DFT (r2SCAN) predicts that monoclinic CuBeGaSe3 (Cm) (300 K) has a frequency below which heat is carried (50%) of 40 cm-1 and a frequency below which heat is carried (90%) of 88 cm-1.
DFT (r2SCAN) predicts that BaCu2HfS4 (I222) has a strongest Raman line of 359 cm-1, a strongest Raman line percent of area of 46, a strongest Raman line efficiency of 1500 ×10⁻⁹ per cm per sr, a total Raman efficiency of 3200 ×10⁻⁹ per cm per sr and a mean electronic permittivity of 5.89.